Calculated properties

1T-NbSe2 (P-3m1) by N12-SX → mean density of states in a window of roughly ±0.2 eV centred on EF 0.436 states/eV per atom, mean magnitude of the group velocity on the Fermi surface 6.219 10⁵ m/s
Co2Ni2AgAl5 (P2/m), under 2 GPa pressure by r2SCAN-L → mean density of states in a window of roughly ±0.2 eV centred on EF 0.494 states/eV per atom
Ag7Cu3 (C2/m), at 12 GPa by TASK → mean density of states in a window of roughly ±0.2 eV centred on EF 0.226 states/eV per atom
LuRu2GeC (Cmcm) by PBEsol → mean density of states in a window of roughly ±0.2 eV centred on EF 0.500 states/eV per atom
AuAg4 (I4/mmm) by vdW-DF-C09 → mean density of states in a window of roughly ±0.2 eV centred on EF 0.239 states/eV per atom
Co4Pt3Ni3 (P3m1) by r2SCAN → mean density of states in a window of roughly ±0.2 eV centred on EF 0.979 states/eV per atom, spin polarisation near the Fermi level -68.74 %, largest local spin magnetic moment μ_spin 2.140 μB
YSn3 (Pm-3m), in the USn3 lattice by HSE12s → mean density of states in a window of roughly ±0.2 eV centred on EF 0.423 states/eV per atom, mean magnitude of the group velocity on the Fermi surface 7.909 10⁵ m/s
Pd5Ag2Se (I4mm) by optB86b-vdW → mean density of states in a window of roughly ±0.2 eV centred on EF 0.507 states/eV per atom
AlCo3 (Pm-3m), parallel magnetic moments by PBEsol → mean density of states in a window of roughly ±0.2 eV centred on EF 1.602 states/eV per atom, mean magnitude of the group velocity on the Fermi surface 1.568 10⁵ m/s, spin polarisation near the Fermi level -75.69 %, largest local spin magnetic moment μ_spin 1.285 μB
W2Cu (P63/mmc), on the lattice of V2Cu by r2SCAN → mean density of states in a window of roughly ±0.2 eV centred on EF 0.470 states/eV per atom
NiRh2Ge3 (P-3m1) by r2SCAN → mean density of states in a window of roughly ±0.2 eV centred on EF 0.487 states/eV per atom
HfNb2In (P4/mmm) by AM05 → mean density of states in a window of roughly ±0.2 eV centred on EF 0.952 states/eV per atom
RhPdNi2Ge2 (P4mm), uniaxially strained by +0.75% along [100] by r2SCAN → mean density of states in a window of roughly ±0.2 eV centred on EF 0.383 states/eV per atom, strain energy per atom 0.304 meV atom⁻¹, uniaxial normal stress (compression negative) 0.810 GPa
Hf6GaN (R-3) by rSCAN → mean density of states in a window of roughly ±0.2 eV centred on EF 0.689 states/eV per atom
CdAsI (P2_1/m) by r2SCAN+D3(BJ) → mean density of states in a window of roughly ±0.2 eV centred on EF 0.176 states/eV per atom, GH 7.27 GPa, Hill-averaged Young's modulus 19.51 GPa, VRH Poisson's ratio 0.342
Sn4CSi3 (Amm2), +1% equibiaxial strain in (001) by LDA → mean density of states in a window of roughly ±0.2 eV centred on EF 0.110 states/eV per atom